r2SCAN-D4/SMD//B3LYP-D4 with no outer waters and a literature proton hydration energy gives the dissociation C2H5NO2 ⇌ C2H4NO2⁻ + H⁺ in water (ligand, in any protonation state: acetohydroxamate) (remark: the same calculation in ωB97M-V/SMD missed its lab check; the method's mean absolute error on like measurements is 3.4 log units) a pKa (25 °C) of 14.7.
ωB97M-V/SMD//B3LYP-D4 with no outer waters and a literature proton hydration energy gives the loss of H⁺ from the neutral complex [CrO2(OH)2] to give [CrO3(OH)]⁻ in water (remark: this method missed its lab check; the method's mean absolute error on like measurements is 4.1 log units) a pKa (25 °C) of -4.7 and a standard reaction Gibbs energy at 25 °C of -27.0 kJ mol⁻¹.